Calculated properties

amorphous Ga2O3, O atom (of a hydroxyl; neighbours Ga at 1.88 Å (which has 4 O), Ga at 2.08 Å (5 O); H at 0.977 Å; 0.98 Å from the defect) at interstitial H (charge +1; as a hydroxyl; nearest metals Ga at 2.4 Å, Ga at 2.5 Å, Ga at 2.5 Å, Ga at 2.7 Å and Ga at 2.8 Å)
functional: HSE06 on r²SCAN geometries
remark: such values missed their lab check; a learned potential made the glass
¹⁷O NMR quadrupolar coupling parameter C_Q: 6.42 MHz
electric-field-gradient (EFG) asymmetry η: 0.61